{"compound": "WMoTe4", "space_group": "Pmn21", "method": "LDA", "DOS near E_F (about ±0.4 eV) [states/eV per atom]": 0.341}
{"compound": "trigonal GeS₂", "space_group": "P3₂21", "system": "(10-10) face, 11.5 Å slab", "method": "PBE", "surface energy σ [J/m2]": -0.09}